[HSE06] alpha-quartz GeO2 in P3121, No. 152, Hf_Ge, overall spin moment 1 μB when the defect charge is +1, 0 μB when it is 0 (remark: such energies were too low in their lab check): E_em for electron capture at q = +1 (vertical, if radiative) = 4.03 eV, vertical photoionisation energy for hole release from charge state +1 = 1.56 eV
[PBEsol] hydroxylated hexagonal La2O3(0001) with 10.0 × 10¹⁴ OH per cm², band of the antisymmetric La-O stretch of OH bonded to three La (mixed with the bend of OH bonded to three La; 2 modes per cell) at the reacting site after the step O-H* + MoO2Cl2 → O-MoO2Cl* + HCl, computational cell 1.2 nm² in area (remark: such values missed their lab check in r2SCAN+rVV10; one of several forms of this termination; the product may have lower forms; less sure, as it couples to atoms that were held): intensity-weighted mean harmonic frequency = 412 1/cm
[r²SCAN molecular dynamics] p(2×2) buckled-dimer model of the bare Si0.5Ge0.5(100) surface, recoil ejection of Ge from the surface, Ge pushed directly away from the surface along its normal, 3 Ge-Ge and 1 Ge-Si bonds holding it, 1.50 Å beneath the uppermost atom, 1.22 nm² cell at 0 K (remark: not checked against measurements; it probably has to squeeze past another atom): energy threshold for recoil-induced ejection (E_thr) = 9.31 eV, recoil threshold energy normalised by the frozen-atom removal energy = 1.38
[PBEsol molecular dynamics] bare amorphous InGaZnO4, one impact of a neutral 35 eV Ar atom, incident along the normal, aimed at a point 0.1 Å from the middle of the widest gap between the top atoms, on a line that passes 1.13 Å from O 1.8 Å below the top and 1.83 Å from Zn 2.4 Å below the top, slab at 0 K (remark: not checked against measurements; one trajectory, not a mean; a learned potential made the glass): max. Ar depth relative to the highest host atom (positive below, negative above) = 3.87 Å, greatest recoil energy of any of the slab's atoms = 6.68 eV
[HSE06 on r²SCAN geometries] a-InGaZnO (In:Ga:Zn = 2:3:1), O atom (neighbours Ga at 1.82 Å (which has 5 O), Ga at 1.86 Å (5 O), In at 2.07 Å (5 O); 3.01 Å from the defect) at an O vacancy (charge 0; the missing O was bonded to 1 In and 2 Ga; nearest metals Ga at 1.6 Å, Ga at 1.6 Å, In at 2.3 Å, Ga at 3.5 Å and Ga at 3.8 Å) (remark: such values missed their lab check; a learned potential made the glass; the sign means little, as η is near 1): NQCC C_Q for ¹⁷O = 4.84 MHz, η_Q = 0.86
[HSE06 on r²SCAN geometries] a-InGaZnO (In:Ga:Zn = 3:2:1), O atom (bonded to 2 In and 1 Ga; 2.76 Å from the defect) at an O vacancy (charge +2; the missing O was bonded to 4 In; nearest metals In at 2.4 Å, In at 2.4 Å, In at 2.6 Å, In at 2.7 Å and Ga at 3.3 Å) (remark: such values missed their lab check; a learned potential made the glass; includes a lasting rearrangement of the glass): NQCC C_Q for ¹⁷O = 5.30 MHz
[ωB97M-V/C-PCM//B3LYP-D4] the aqueous cleavage of the Sn-O bond of Sn(OH)3-OZn(OH)(H2O)2 (a cluster model of an oxide of In, Ga, Zn or Sn, such as IGZO or ITO) by acid hydrolysis with H3O⁺, 3 further explicit waters, etchant at 1 mol/L, hydrolysis (remark: this method missed its lab check; the metal has fewer neighbors than in many solids, so may react far more easily than its film; the metal may hold too few waters; ωB97M-V's barriers on metals are below measured ones; forms with a further bridge, which can be much lower, were left out): maximum Gibbs energy rise from the reactants or any minimum to a later transition state at 25 °C = 51.8 kJ mol⁻¹, log₁₀(k_TST/s⁻¹) per bond (25 °C, [etchant] = 1 M) = 3.7
[r2SCAN] cubic Al2 Sc1 in Fd-3m, No. 227, self-supporting film (orientation (111), thickness 1.96 nm), slab of 17 atomic layers cleaved to leave Al 1.64 Å above the underlying Sc plane on each face (remark: not checked against measurements): energy per atom relative to the bulk crystal at 0 K (excess atoms referenced to Al metal) = 0.112 eV per atom, excess energy normalised by nominal surface area (T = 0 K, extra atoms referred to aluminum metal) = 0.98 J/m2
[r²SCAN ΔSCF on r²SCAN+rVV10 geometries] pristine α-Al2O3(0001), C atom (in C11H10Co2O5; bonded to 2 C and 2 Co) of the adsorbed product of the step CCTBA → CO* + C11H10Co2O5* (CCTBA dissociates at its Co-C bond), coverage 0.73 × 10¹⁴ cm⁻² (remark: its lab check passed, but had no case like this; the product may have lower forms): C 1s binding energy (referenced to the vacuum level of the adsorbate-free surface, calibrated to one measured line) = 289.65 eV
[HSE06//r²SCAN+rVV10] H-passivated Si(110) (one H per top Si atom) in which 4.8 H/nm² have been swapped for I, reaction H(surface) + HI(g) → I(surface) + H2(g), periodic surface cell, 1.25 nm² in area (remark: r2SCAN+rVV10 missed its lab check on metals): mean ΔE_rxn from zero up to this coverage = -0.48 eV, coverage-averaged reaction energy, 2.4 nm⁻² → this coverage = -0.35 eV
[transition-state theory on r²SCAN+rVV10] amorphous silicon oxycarbide with 9% C and no H (modelled as Si42C10O64), reaction Si-O + CH3OH → Si-OCH3 + H-O of one molecule with one Si-O bond, at one 1.66 Å bond picked as typical, with the attacked Si bonded to 3 O and 1 C, and the leaving O to 2 Si at an angle of 129° to the bond (remark: not checked against measurements; the glass is a bond-switching model; may be several orders of magnitude too high; no tunnelling or back reaction): log10(k/s⁻¹) at 25 °C, with the molecule already next to the bond = -27.3, reaction rate per bond at 25 °C in equilibrium with a gas reservoir at 1 bar (log10 of the value in s⁻¹) = -27.3
[harmonic transition-state theory on r²SCAN+rVV10//rev-vdW-DF2] the reaction Ta(NH3)(Cp)* → Ta(Cp)* + NH3* on N-terminated ε-TaN(10-11) (remark: the same calculation in rev-vdW-DF2 missed its lab check on barriers; the barrier may be far too high, as the path may not begin at the reactant's lowest pose): log10 of the rate constant of the forward reaction in s⁻¹ at 200 °C = 4.6, log10 of the rate constant of the forward reaction in s⁻¹ at 300 °C = 6.4, log10 of the rate constant of the forward reaction in s⁻¹ at 400 °C = 7.7, 300 °C reverse rate constant per site at unit coverages, log10(k/s⁻¹) = 0.5
[r²SCAN on HSE06 geometries] 4H-SiC, Tc_Si, 4H polytype, charge +1, spin 1, on the quasi-cubic site of Si, about C3v symmetry, nucleus: C with 4 Si at 1.87 to 1.89 Å, 4.38 Å from the atom with the most spin, mean of 6 alike (remark: in a test radical the isotropic part was over 25% off the all-electron value): ¹³C isotropic hyperfine parameter a_iso = 1.23 MHz, anisotropic ¹³C HFC A_aniso (A∥ = A_iso + 2A_aniso) = 0.39 MHz
[a mean-field microkinetic model on RPBE//rev-vdW-DF2 (worse than guessing on published processes)] thermal ALD of Co on Co(0001) from Co2(CO)8, then chd, doses: 10 Pa for 2 s then 100 Pa for 10 s, with 5 s purges, chd: 1,3-cyclohexadiene (remark: this model missed its lab check; the model has no sink for the precursor's carbon, so any that stays limits growth; saturation is unsure, as dense layers rebuild the surface; unlimited, CVD-like growth from an endless supply of gas, with solid C favoured): net growth per cycle of cobalt at a deposition temperature of 100 °C = 2300 atoms/nm², net growth per cycle of cobalt at a deposition temperature of 200 °C = 100000 atoms/nm², net growth per cycle of cobalt at a deposition temperature of 300 °C = 170000 atoms/nm²
[HSE06 on r²SCAN+rVV10 geometries] In-substituted perovskite CaTiO3 (1 In_Ti + 1 H_i per 8 f.u.), space group P1, fully optimized lattice, most stable atomic arrangement found (remark: not checked against measurements): theoretical bandgap energy = 3.92 eV
[HISS] substitutional nitrogen (N_O) near the interface in an amorphous SiO2-on-InGaZnO4 stack, both layers amorphous, 2.5 Å from interface 1 in a-InGaZnO4, coordinated by 1 Ga, 1 In and 1 Zn (remark: one site in one model; a metastable level in HSE06; the same calculation in HSE06 missed its lab check): trap energy E_T − E_V for the 0/-1 transition, with respect to the a-InGaZnO4 valence band = 2.33 eV
[non-spin-polarized r²SCAN+rVV10//rev-vdW-DF2 in VASP] the reaction Al(CH2CHCH2)Cl2* → Al(CH2CHCH2)Cl* + Cl* on NiAl(100) (remark: the same calculation in rev-vdW-DF2 missed its lab check; these minima needn't be the lowest): forward reaction barrier relative to the local minimum directly before the TS = 0.027 eV, reverse barrier from the local minimum just after the transition state = 0.070 eV
[r²SCAN+rVV10] Sc-V co-doped Pbcn HfO2 (9.38 cat.% Sc, 9.38 cat.% V), stress-free, Hf26Sc3V3O64 SQS supercell, one configuration: V per cation = 35.61 Å^3
[r2SCAN] sinoite (Si2N2O), Va_O–Va_Si pair, most favourable atomic arrangement for each defect charge (remark: the supercell may bias an open shell's anisotropy; not checked against measurements): biaxial strain coefficient of the formation energy ((001) plane, tensile strain positive) in charge state -1, Fermi energy at the valence-band maximum = -116 meV/%, formation energy change per unit tensile strain under [100] uniaxial stress, q = -1, E_F at the valence band maximum = 1 meV/%
[binary-encounter-Bethe (BEB) theory on G0W0 levels//ωB97X-D3(BJ)] gaseous Al(NH2)3, name: triamidoaluminium (remark: not checked against measurements): total ionization cross section at an incident electron energy of 70 eV = 11.5 Å², total ionization cross section at an incident electron energy of 100 eV = 11.2 Å², total ionization cross section at an incident electron energy of 200 eV = 8.83 Å², total ionization cross section at an incident electron energy of 500 eV = 5.17 Å², total ionization cross section at an incident electron energy of 1000 eV = 3.12 Å²
[r²SCAN on r²SCAN+rVV10 geometries] low-cristobalite SiO2 (101) facet terminated by single silanols at 4.9/nm², Sb atom (in Cl2Sb; bonded to 2 Cl, and to O of the surface) of the adsorbed product of the step O-H* + SbCl3 → O-SbCl2* + HCl, coverage 0.61 × 10¹⁴ cm⁻² (remark: the product may have lower forms): Bader charge on Sb in the ground state = 1.84 e
[r²SCAN+rVV10] otherwise H-terminated C(111) diamond surface, reaction CH3* + H* → CH4(g) (recombinative desorption) at two neighbouring top atoms (C-CH3 and C-H), simulation box cross-sectional area: 0.88 nm2: ZPE correction to E_a = -0.32 eV, zero-point correction to the reaction energy to the separated products = -0.22 eV
[r2SCAN] amorphous ternary oxide containing indium and gallium in a mole ratio of 2 to 1, Ga atom (bonded to 5 O; 3.62 Å from the defect) at interstitial H (charge -1; as H on metal; nearest metals Ga at 1.6 Å, In at 2.5 Å, In at 2.8 Å, In at 3.0 Å and Ga at 3.2 Å) (remark: not checked against measurements; a learned potential made the glass; usually not the lowest form at this charge; without the cell's charged background, about 0.2 eV higher per unit of positive charge; with the core hole its sign may differ): ΔE_B(Ga 1s, initial state) with respect to the pristine-film Ga average = -0.39 eV, initial-state chemical shift of the Ga 1s XPS binding energy from the same atom's defect-free value = -0.07 eV
[TASK] an O vacancy with added N near the interface of amorphous HfO2 on amorphous InGa3Zn2O8, 0.2 Å into the amorphous HfO2 from interface 1 (remark: one site in one model; shallow levels aren't counted; includes a wider rearrangement of the stack; a more oxidized form may be more stable): equilibrium trap charge state with E_F at E_v of a-InGa3Zn2O8 = 5 e
[rev-vdW-DF2//r²SCAN+rVV10] O/Ir(100) with 10.2 O atoms nm⁻² adsorbed on the originally clean surface, reaction H2O(g) → O(surface) + H2(g), periodic surface cell, 1.18 nm² in area (remark: r2SCAN+rVV10 missed its lab check; a rebuilt layer, which a real surface needn't reach): mean ΔE_rxn from zero up to this coverage = 0.60 eV
[r²SCAN+rVV10] zinc blende ZnO doped with Ga on 8.33% of cation sites, charge-compensated by cation vacancies on 4.17% of cation sites, stress-free, Zn42Ga4O48 SQS supercell, one configuration: V per cation = 23.30 Å^3
[r²SCAN+rVV10] clean Mo(110) surface, band of the C-H stretch of CH2 bonded to C and two Mo (the higher in wavenumber of 2 such; one mode per cell) at the reacting site after the step Et* → CH2=CH2* + H* (earlier: Et is adsorbed alone), computational cell 1.1 nm² in area (remark: not checked against measurements; the product may have lower forms): infrared intensity per cell for polarization perpendicular to the surface = 1.0 km/mol
[ωB97M-V//ωB97X-D3(BJ)] gas-phase dissociation Pt(OH)(dmap)⁺ → Pt(OH)⁺ + dmap, dmap: 1-dimethylamino-2-propoxo (remark: not checked against measurements): dissociation energy D_0 = 5.90 eV
[RPBE] a single Au adatom on bare ZrN(100) (remark: the same calculation in r2SCAN+rVV10 missed its lab check on barriers; the program warned about an electronic state): lowest hopping diffusion barrier = 0.042 eV
[HSE06 on r²SCAN+rVV10 geometries] layered hexagonal (held flat) ZnO with Y on 8.33% of the cation sites and compensating vacancies on 4.17% of the cation sites, stress-free, one quasi-random Zn42Y4O48 cell (remark: this method missed its lab check): theoretical bandgap energy (counting any defect levels) = 2.66 eV
[r²SCAN+rVV10] W(NtBu)2(NMe2)2 adsorbed on bare TiN(111), ending in Ti, molecularly adsorbed at 0.68 per nm² (remark: this method missed its lab check; partly dissociated, with a bond stretched by over 18%; may include a change of the slab's magnetic state; the slab's magnetism is unchecked; the slab's magnetism is probably much exaggerated; at best metastable, as a reacted form is lower in r2SCAN+rVV10): adsorption energy, negative when adsorption is favourable = -4.78 eV
[HSE06] Ga vacancy with added 3 H near the interface of amorphous Al2O3 on β-Ga2O3(-201), β-Ga2O3, 2.3 Å from interface 1 (remark: one site in one model; shallow levels aren't counted): stable charge across the gap of β-Ga2O3 = 0.00 e